Computed values

r2SCAN gives NaSbO2 (space group C2/c) an E_f of -1.6 eV per atom.